Computed values

Ru(0001) slab with H adatoms in threefold fcc sites at full monolayer coverage, Ta atom (in C10H31N5Ta, which has no bond to the surface; bonded to 5 N) of reacted Ta(NMe2)5 (turned into C10H31N5Ta (with H from the slab, with no bond to the surface)), surface concentration Γ = 0.99 nm⁻² / r2SCAN on r2SCAN+rVV10 geometries (remark: other products may be lower) / Bader charge of Ta (ground state): 2.50 e
(101)-oriented α-cristobalite SiO2 with a single-silanol surface concentration of 4.9 × 10¹⁴ cm⁻², Ta atom (in C6H21HfN3O4Ta; bonded to 4 O, and to 2 O of the surface) of the adsorbed product of the step Ta-O-H* + Hf(NMe2)4 → Ta-O-Hf(NMe2)3* + HNMe2 (earlier: TaCl5 binds at O-H and loses Cl as HCl, then H2O replaces the grafted group's Cl with OH, releasing HCl (four times)), surface concentration Γ = 0.61 nm⁻² / r2SCAN on r2SCAN+rVV10 geometries (remark: the product may have lower forms; less sure, as electrons probably drifted into a level that the hole pulls down) / Bader charge of Ta (with the core hole, counting its charge): 2.81 e / adsorbate's gain of Bader electrons with the core hole (which overstates the charge transfer): 0.28
W2N (space group I41/amd), Ta migration by the vacancy mechanism, on W's site, paired with a vacancy of W / r²SCAN / Bader charge of Ta (in the lowest state): 1.70 e / magnetic moment of Ta (in the lowest state): 0.0 μB / relaxation volume (in the lowest state): 2.6 Å³ / shortest Ta-N distance (in the lowest state): 2.08 Å
one Ta atom on free-standing monolayer 1H-WSe2 with one W vacancy, where it lands from above / r2SCAN+rVV10 / Bader charge of Ta: 1.64 e / shortest Ta-Se distance: 2.56 Å / shortest Ta-W distance: 3.29 Å